DFT results

rhombohedral RbLuSe2(11-20) on a rhombohedral sodium bifluoride (11-20) substrate, coincidence cell 2 by r2SCAN+rVV10 -> work of separation 0.792 J/m², shortest distance across 2.15 Å, interface dipole 0.643 eV
orthorhombic dicalcium germanide (011) on a cubic xenon(110) substrate by r2SCAN+rVV10 -> work of separation 0.130 J/m², shortest distance across 3.48 Å, interface dipole 0.522 eV
orthorhombic AuSn4(110) on a hexagonal ruthenium(0001) substrate by r2SCAN+rVV10 -> work of separation 3.01 J/m², shortest distance across 2.57 Å, contact potential -0.788 eV
P4/nmm LaOF(001) on Cmce Ba2PdF6(100) by r2SCAN+rVV10 -> work of separation 1.35 J/m², shortest distance across 2.48 Å, interface dipole 0.593 eV
tetragonal lanthanum oxychloride (001) on a cubic potassium magnesium fluoride (100) substrate by r2SCAN+rVV10 -> work of separation 0.447 J/m², shortest distance across 2.63 Å, interface dipole -0.549 eV
orthorhombic germanium selenide (001)/cubic cadmium selenide (110) stack by r2SCAN+rVV10 with HSE06 band edges -> valence offset (film less substrate) 1.21 eV, conduction offset (film less substrate) 1.15 eV
a-Al0.6Si0.4O1.7 on a gallium nitride substrate by dielectric-dependent PBE0 (remark: a learned potential made the glass) -> computed insulator gap 8.14 eV
cubic germanium telluride (110)/tetragonal zirconia(001) stack, coincidence cell 3 by r2SCAN+rVV10 with HSE06 band edges -> valence offset (film less substrate) 4.36 eV, conduction offset (film less substrate) -1.05 eV